First-principles data

compound  space group  case  functional  remark  result
amorphous silicon oxycarbide with 9% C and no H (modelled as Si42C10O64)  -  one CO molecule  transition-state theory on PBE0-D3(BJ) on r2SCAN+rVV10 geometries  not checked against measurements; the glass is a bond-switching model; for the intact gas, which may also react with the glass; uncertain by an order of magnitude or more; a real film may be far more permeable  log10 P (P in mol m⁻¹ s⁻¹ Pa⁻¹, dilute gas, 25 °C, median of 5 cells) -24.6; log10 P (P in mol m⁻¹ s⁻¹ Pa⁻¹, dilute gas, 200 °C, median of 5 cells) -21.2; log10 P (P in mol m⁻¹ s⁻¹ Pa⁻¹, dilute gas, 400 °C, median of 5 cells) -19.4; log10 P (P in mol m⁻¹ s⁻¹ Pa⁻¹, dilute gas, 900 °C, median of 5 cells) -17.5
aqueous cleavage of the Si-O bond of Si(C3H7)(OH)2-OSiH3 (a cluster model of a low-k film or a silane's monolayer) by acid hydrolysis with H3O⁺  -  3 further explicit waters, etchant at 1 mol/L, associative path  ωB97M-V/SMD//B3LYP-D4  this method missed its lab check; probably too high, as the hydronium must stay beside the bond  overall free-energy barrier ΔG‡ (25 °C, largest climb from the reactants or any earlier minimum) 89.4 kJ mol⁻¹; log10 of the Eyring rate constant per bond (s⁻¹) at 25 °C and 1 M etchant -2.9; log_10 of the second-order transition-state theory rate constant per bond in M⁻¹ s⁻¹ (25 °C, dilute limit) -2.9
amorphous In-Ga-Zn oxide (In:Ga:Zn = 1:1:4)  -  O atom (neighbours Ga at 1.92 Å (which has 4 O), Ga at 1.98 Å (4 O), Zn at 2.06 Å (4 O), Zn at 2.09 Å (4 O); 1.46 Å from the defect) at an O vacancy (charge +2; the missing O was bonded to 1 In, 1 Ga and 2 Zn; nearest metals Zn at 1.7 Å, Zn at 2.1 Å, Ga at 2.3 Å, In at 2.7 Å and Zn at 3.1 Å)  HSE06 on r2SCAN geometries  such values missed their lab check; a learned potential made the glass  ¹⁷O quadrupolar coupling constant C_Q 2.24 MHz; asymmetry η_Q of the quadrupole coupling tensor 0.66
amorphous InGaZnO4 with 6.9 OH per nm²  -  surface O atom (bonded to 2 H and 2 Zn; donating an H bond to F, donating an H bond to O; 0.1 Å below the adsorbate-free surface's top heavy atom) beside intact adsorbed WF6, coverage 0.86 per nm²  r2SCAN ΔSCF on r2SCAN+rVV10 geometries  its lab check passed, but had no case like this; one small patch, and a learned potential made the glass; the surface is metastable, as it has a lower form; a bond of the surface opens  E_B(O 1s) (adsorbate-free surface E_vac = 0, calibrated to one experimental line) 538.55 eV; O 1s relative binding energy (substrate line set to zero) 4.00 eV; initial-state O 1s chemical shift referenced to the substrate signal 2.27 eV; final-state term of ΔE_B(O 1s) relative to the substrate peak 1.73 eV
bond scission of adsorbed CH3C(CH3)NC(CH3)NC(CH2)CH2 that gives CH3C(CH2)NC(CH3)NC(CH2)CH2* and H* on copper (111)  -  -  harmonic transition-state theory on optB88-vdW//rev-vdW-DF2  the same calculation in rev-vdW-DF2 missed its lab check on barriers  log10 k_fwd (s⁻¹) at 200 °C 5.9; log10 k_fwd (s⁻¹) at 300 °C 7.0; log10 k_fwd (s⁻¹) at 400 °C 7.8; log₁₀(k_−1/s⁻¹), reverse step, per site with θ = 1 for each reacting adsorbate, T = 300 °C 8.4
Si(nPr)Cl3 adsorbed on amorphous SiO2 with 4.1 Si-CH3 per nm²  -  coverage 0.69 per nm², intact  r2SCAN+rVV10  one small patch, and a learned potential made the glass  closest nonbonded contact between adsorbate H and surface O 2.36 Å
B3 aluminum phosphide  -  Be_Al, charge -1, no free-carrier scattering, 1e20 defects/cm³  HSE06 (partly with r2SCAN force constants) + T-matrix and Boltzmann transport  the same calculation in r2SCAN missed its lab check on dopants that give free carriers; the defect's scattering is probably a little low  lattice thermal conductivity κ_L at 300 K including only the force-constant perturbation of the defect 96.7 W/m-K
ZnMe2 adsorbed on bare NiAl(110)  -  coverage 1.08 per nm², reacted: split into ZnCH3 (on Al and Ni) and CH3 (on Al and Ni), 1 Zn-C bond opened  r2SCAN+rVV10  this method missed its lab check; other products may be lower  energy change on reactive adsorption of the gas-phase molecule (negative if exothermic) -1.47 eV
beta-Ga2O3  C2/m  Al on Ga's site next to a vacancy of Ga, charge -3, on the Ga site with 4 O at 1.84 to 1.87 Å, atom: O with 3 Ga at 1.89 to 1.94 Å, 2.0 Å from the defect  PBEsol ΔSCF on r2SCAN geometries  such values missed their lab check  oxygen 1s core-electron binding energy minus its value at the same site in the defect-free lattice -2.08 eV; O 1s XPS chemical shift vs. the mean of all oxygen sites in the defect-free crystal -1.97 eV
zinc-blende InP  F-43m  vacancy of In next to a vacancy of P, charge -1, spin 1/2, about C3v symmetry, nucleus: P with 4 In at 2.53 to 2.58 Å, 2.53 Å from the atom with the most spin, mean of 3 alike  HSE06 hybrid DFT  this charge is never the stable one  spin density integrated over the atom's Voronoi cell 0.033 electrons; atomic s spin population ρ_s (PAW sphere) 0.002 electrons; spin-up minus spin-down p occupation in the atom's PAW sphere 0.014 electrons; atomic d spin population ρ_d (PAW sphere) 0.001 electrons
gas-phase ion-pair formation e⁻ + HfEtCl2 → HfEtCl⁺ (rearranged) + Cl⁻ + e⁻  -  -  ωB97M-V//ωB97X-D3(BJ)  not checked against measurements  0 K thermochemical limit for the reaction 8.22 eV
Ni at the fcc Ag Σ5 (210)[001] symmetric tilt GB  -  one solute atom per 0.75 nm²  r2SCAN meta-GGA  only its sign was checked against measurements  Rice-Wang change in work of separation per solute atom, solute left in its as-cleaved position (negative if embrittling) 0.65 eV; W_sep(segregated) − W_sep(clean), as-cleaved solute position 0.14 J/m2
the gas-phase reaction Ru(C6H6)(cod) → Ru(C6H6) + cod  -  cod: 1,5-cyclooctadiene  a collision-limit estimate on PBE0-D3(BJ)  not checked against measurements  log10 of an upper bound on the high-pressure rate constant in s⁻¹ at 200 °C -17.9; log10 of an upper bound on the high-pressure rate constant in s⁻¹ at 300 °C -11.2; log10 of an upper bound on the high-pressure rate constant in s⁻¹ at 400 °C -6.5
scission of surface-bound CH3NC into surface-bound CH3N and a carbon adatom on Mo(321)  -  -  harmonic transition-state theory on optB88-vdW//rev-vdW-DF2  the same calculation in rev-vdW-DF2 missed its lab check on barriers  log10 k_fwd (s⁻¹) at 200 °C 4.9; log10 k_fwd (s⁻¹) at 300 °C 6.3; log10 k_fwd (s⁻¹) at 400 °C 7.3; log₁₀(k_−1/s⁻¹), reverse step, per site with θ = 1 for each reacting adsorbate, T = 300 °C 0.2
oxygen vacancy near the a-HfO2/a-InGa3Zn2O8 interface  -  1.4 Å into the amorphous InGa3Zn2O8 from interface 1, at a site bonded to 2 Ga + 1 Hf, Fermi level at the VBM of amorphous InGa3Zn2O8, against O2 molecules  HISS  one site in one model; includes a wider rearrangement of the stack; not converged with the cell's size; not checked against measurements  E_form(q = 0) 2.55 eV
a single Au adatom on Si(100)-(2×1), with one H on each dimer atom  -  including any reaction with the surface  DFT (PBEsol)  the same calculation in r2SCAN+rVV10 missed its lab check; it reacts with the surface, and a lower structure may well be missing  E_b = E_slab + E_atom − E_slab+atom 2.30 eV